Computed values

According to r2SCAN+rVV10, Ir3Si4(100) on a ZnSe(100) substrate (remark: this method failed a lab check: work of separation) has a separation work of 1.26 J/m².

According to r2SCAN+rVV10, Pmmn TaNi3(001) on Pm-3m Mg3NF3(100) (remark: this method failed a lab check: work of separation) has a separation work of 1.53 J/m².

According to r2SCAN+rVV10, KI(100) on a Ge4As2Te7(0001) substrate has a separation work of 0.22 J/m², a shortest nearest-neighbour distance across the interface of 3.86 Å and a potential step due to the interface dipole of -0.18 eV.

At the r2SCAN+rVV10 level, FeGa3(001) on a Si(100) substrate shows a separation work of 2.49 J/m², a shortest nearest-neighbour distance across the interface of 2.18 Å and a potential step due to the interface dipole of -0.63 eV.